Computed values

| formula | symmetry | method | mean distance d_avg of the 10 nearest atoms from the Au site [Å] |
|---|---|---|---|
| Cu-In-Au compound Cu2In3Au2 | C2/m | DFT-r2SCAN | 2.920 |